Simulation summary

When ZrTaFe₂Ir₂Ga₂ [#115] is calculated with r²SCAN, the density of states within about 0.2 eV of the Fermi level is 0.281 states/eV per atom, the spin polarisation near the Fermi level is 75.84 % and the largest spin moment on one atom is 0.855 μB.

We ran PBEsol+SOC on Hf₅Zn₄Al [#123] (remark: doubtful) and found that its density of states within about 0.2 eV of the Fermi level is 0.433 states/eV per atom.

When Ta₄ZrFe₅ [#123] (P = 6 GPa) is calculated with optB88-vdW, the density of states within about 0.2 eV of the Fermi level is 0.787 states/eV per atom, the spin polarisation near the Fermi level is 66.58 % and the largest spin moment on one atom is 1.043 μB.

We ran OFR2 on TaGe2 [I4/mmm] and found that its density of states within about 0.2 eV of the Fermi level is 0.271 states/eV per atom, its mean Fermi velocity is 7.996 10⁵ m/s and its energy relative to the P6222 structure is 46.42 meV/atom.

When CaIrPb₂ [#63] is calculated with SG4, the density of states within about 0.2 eV of the Fermi level is 0.521 states/eV per atom.

We ran PBEsol on V3Mn4Si [R-3m] (+2% uniaxial strain along [1-100]) and found that its density of states within about 0.2 eV of the Fermi level is 0.588 states/eV per atom, its spin polarisation near the Fermi level is -44.57 %, its largest spin moment on one atom is 0.526 μB, its energy relative to the unstrained cell is 4.203 meV/atom and its uniaxial stress, positive in tension is 6.133 GPa.

When YGa [#63] is calculated with LDA, the density of states within about 0.2 eV of the Fermi level is 0.853 states/eV per atom and the mean Fermi velocity is 2.915 10⁵ m/s.

When La2YO2 [I4/mmm] is calculated with PBEsol, the density of states within about 0.2 eV of the Fermi level is 1.459 states/eV per atom.

We ran r²SCAN on Co₃PdNi₄ [#12] and found that its density of states within about 0.2 eV of the Fermi level is 0.882 states/eV per atom, its spin polarisation near the Fermi level is -70.96 % and its largest spin moment on one atom is 1.957 μB.

When La2FeIr4Sn3 [P-4m2] is calculated with PBEsol, the density of states within about 0.2 eV of the Fermi level is 0.720 states/eV per atom, the spin polarisation near the Fermi level is -28.67 %, the shear modulus (Hill average) is 37.32 GPa, the Young's modulus (Hill average) is 102.9 GPa, the elastic constant C11 is 181.6 GPa and the elastic constant C12 is 109.0 GPa.

We ran PBEsol on YAgCuSn [#216] and found that its density of states within about 0.2 eV of the Fermi level is 0.318 states/eV per atom, its shear modulus (Hill average) is 25.57 GPa, its Young's modulus (Hill average) is 70.24 GPa, its elastic constant C11 is 112.2 GPa, its elastic constant C12 is 82.85 GPa and its elastic constant C44 is 37.08 GPa.

When Ti₂PtSe₆ [#12] (P = 3 GPa) is calculated with r²SCAN, the density of states within about 0.2 eV of the Fermi level is 0.115 states/eV per atom.

We ran r²SCAN on Hf₂Zr₄CoSn₂ [#38] and found that its density of states within about 0.2 eV of the Fermi level is 0.857 states/eV per atom, its shear modulus (Hill average) is 61.92 GPa, its Young's modulus (Hill average) is 158.5 GPa, its Poisson's ratio (Hill average) is 0.280, its longitudinal speed of sound in a polycrystal is 4.769 km/s and its transverse speed of sound in a polycrystal is 2.638 km/s.

We ran PBEsol+D3 on Pb₃P₄ [#215] (remark: doubtful: this method may have relaxed the cell to another structure than the given one) and found that its density of states within about 0.2 eV of the Fermi level is 0.648 states/eV per atom.

We ran PBEsol on 1T-niobium disulphide and found that its density of states within about 0.2 eV of the Fermi level is 0.613 states/eV per atom and its mean Fermi velocity is 4.397 10⁵ m/s.

We ran rVV10 on Ni₇Ge [#225] and found that its density of states within about 0.2 eV of the Fermi level is 1.310 states/eV per atom, its spin polarisation near the Fermi level is -62.25 % and its largest spin moment on one atom is 0.527 μB.

When CrB₂ (chromium diboride) [#166] (-1.2% (10-10) biaxial strain) is calculated with OFR2, the density of states within about 0.2 eV of the Fermi level is 0.388 states/eV per atom, the energy relative to the unstrained cell is 5.328 meV/atom and the mean in-plane stress, positive in tension is -9.054 GPa.

When TaPt₇ [#139] is calculated with PBEsol+SOC (remark: doubtful), the density of states within about 0.2 eV of the Fermi level is 0.790 states/eV per atom.

When Ir3Si4 [R-3m] is calculated with PBEsol, the density of states within about 0.2 eV of the Fermi level is 0.283 states/eV per atom.

When TiFe₂Al [#123] (-0.75% (100) biaxial strain) is calculated with PBEsol+SOC, the density of states within about 0.2 eV of the Fermi level is 1.131 states/eV per atom, the largest spin moment on one atom is 0.327 μB and the largest orbital moment on one atom, in size is 0.025 μB.

We ran LAK on ScIrCoGe [#216] (P = 15 GPa) and found that its density of states within about 0.2 eV of the Fermi level is 0.264 states/eV per atom, its mean Fermi velocity is 5.481 10⁵ m/s, its spin polarisation near the Fermi level is 87.76 % and its largest spin moment on one atom is 1.323 μB.

We ran optB88-vdW on GaB3NP3 [Pm] and found that its density of states within about 0.2 eV of the Fermi level is 0.068 states/eV per atom.

When CoNiAl2 [P21/m] is calculated with r²SCAN, the density of states within about 0.2 eV of the Fermi level is 0.548 states/eV per atom.

We ran PBEsol on Pd₂CuSn₄ [#166] and found that its density of states within about 0.2 eV of the Fermi level is 0.366 states/eV per atom.

We ran PBEsol on Mg4RhPd2Ag [R-3m] (+3% biaxial strain in the (11-20) plane, other dimensions held) and found that its density of states within about 0.2 eV of the Fermi level is 0.431 states/eV per atom, its energy relative to the unstrained cell is 18.48 meV/atom and its mean in-plane stress, positive in tension is 5.868 GPa.

When TaTi₃C₂Si₂ [#25] is calculated with rSCAN, the density of states within about 0.2 eV of the Fermi level is 0.512 states/eV per atom.

When RuPtRhAl [#216] is calculated with PBEsol (remark: doubtful: the average over energy may be far from the value at the Fermi level itself, and can even change the other way), the density of states within about 0.2 eV of the Fermi level is 1.442 states/eV per atom.

When ordered Hf₀.₅Ti₂.₅Sn₂ [#83] (+0.75% (001) biaxial strain) is calculated with revTPSS, the density of states within about 0.2 eV of the Fermi level is 0.910 states/eV per atom.

When Sc₂TiPd [#123] is calculated with LDA, the density of states within about 0.2 eV of the Fermi level is 1.142 states/eV per atom and the mean Fermi velocity is 2.668 10⁵ m/s.

We ran PBEsol on Pd3Sn [Fm-3m] and found that its density of states within about 0.2 eV of the Fermi level is 0.422 states/eV per atom and its mean Fermi velocity is 8.278 10⁵ m/s.

When Mn₂Ga₂Si [#164] (-3% (0001) biaxial strain) is calculated with PBEsol, the density of states within about 0.2 eV of the Fermi level is 0.657 states/eV per atom, the spin polarisation near the Fermi level is 15.36 %, the largest spin moment on one atom is 1.644 μB, the magnetocrystalline anisotropy (positive for an easy axis) is 0.140 meV/atom, the magnetocrystalline anisotropy per volume (positive for an easy axis) is 1.710 MJ/m³ and the orbital moment of the most magnetic element is 0.025 μB.

When IrPtNi₃Al₅ [#99] (+1.2% (001) biaxial strain) is calculated with BLYP, the density of states within about 0.2 eV of the Fermi level is 0.340 states/eV per atom.